{"compound": "Ti₂NbRu₆Al₃(101̄0) surface", "space_group": "P3̄m1", "system": "7.4 Å thick layer", "method": "optPBE-vdW", "remark": "doubtful: it includes the strain energy of another functional's geometry", "surface energy [J/m2]": 2.70}
{"compound": "AlSeO₄F", "space_group": "P1̄", "system": "neutral Oᵢ, 28-atom simulation cell, with respect to the elemental phases", "method": "r2SCAN", "energy of formation [eV]": 2.68}
{"compound": "Cd₅InHg₂Zn₄S₁₂", "space_group": "P3m1", "system": "middle pair", "method": "HSE06", "remark": "doubtful: it includes the strain energy of another functional's geometry", "defect–defect interaction energy (negative if attractive) [eV]": 0.250}
{"compound": "α-quartz GeO2", "space_group": "P3121", "system": "Pd substituting for Ge, 1 in 9", "method": "r2SCAN+rVV10", "remark": "doubtful: it includes the strain energy of another functional's geometry", "substitution energy E_sub [eV]": 6.96}
{"compound": "orthorhombic BaSi2", "space_group": "Pnma", "method": "AM05", "theoretical maximum gap around the Fermi energy [eV]": 0.790, "theoretical HOMO-LUMO energy gap ΔEHL [eV]": 0.790, "experiment": "band gap = 1.3 eV (orthorhombic BaSi2 type, 300 K, indirect)"}
{"compound": "Pd₃Au₂Mg", "space_group": "Cmmm", "method": "r2SCAN", "volume per atom [Å^3/atom]": 16.0}
{"compound": "Sr₂LaAg₆(101̄0) surface", "space_group": "P6/mmm", "system": "7.1 Å thick layer", "method": "HSE06", "theoretical band gap Eg [eV]": 0.00}
{"compound": "SiS₂", "space_group": "P2₁/c", "system": "Sb_Si, 1 out of 12", "method": "r2SCAN+D3(BJ)", "substitution energy E_sub [eV]": 2.67}
{"compound": "HgZn₂S₂Se(112̄0) surface", "space_group": "R3m", "system": "3.9 Å thick layer", "method": "PBEsol", "valence band maximum below the vacuum level [eV]": 6.01}
{"compound": "W2S3Te", "space_group": "C2/m", "method": "rev-vdW-DF2", "volume per atom [Å^3/atom]": 19.8}
{"compound": "Co6Pd", "space_group": "I4/mmm", "method": "PBEsol+DMFT", "theoretical band gap Eg [eV]": 0.00}
{"compound": "Rb₂CdNiF₆", "space_group": "Fm3̄m", "method": "HSE06", "remark": "not the ground state", "theoretical maximum gap around the Fermi energy [eV]": 5.394, "theoretical HOMO-LUMO energy gap ΔEHL [eV]": 5.394, "maximum spin magnetic moment on a single atom [μ_B]": 1.803}
{"compound": "PdCuBr6", "space_group": "C2/m", "system": "sheet, 1 layer", "method": "r2SCAN+D3(BJ)", "⟨dNN⟩ [Å]": 2.466, "thickness t measured between outermost atomic centres [Å]": 3.361, "cell length a [Å]": 6.333, "unit-cell parameter b [Å]": 6.606}
{"compound": "SnWMoS6", "space_group": "Cm", "system": "sheet, 1 layer", "method": "rev-vdW-DF2", "valence band maximum below the vacuum level [eV]": 5.75}
{"compound": "Hf3Sn2Se5Te5", "space_group": "P1", "system": "neutral Se vacancy (site 2 of 5), 30-atom cell", "method": "r2SCAN+D3(BJ)", "average nearest-neighbor outward relaxation at the defect site [Å]": -0.004, "maximum atomic displacement in the host lattice [Å]": 1.312}
{"compound": "Sc₂RuIr", "system": "(110)-oriented slab, ~9 Å thick", "method": "HSE06", "WF [eV]": 4.06}